First-principles data

crystal	theory	remark	300 °C reverse rate constant per site at unit coverages, log10(k/s⁻¹)
elementary step *BBr → *B + *Br on Mo(111)	harmonic transition-state theory on optB88-vdW//rev-vdW-DF2	the same calculation in rev-vdW-DF2 missed its lab check on barriers; no saddle, as the path falls straight to the products; a reactant or product has no intact minimum	-12.0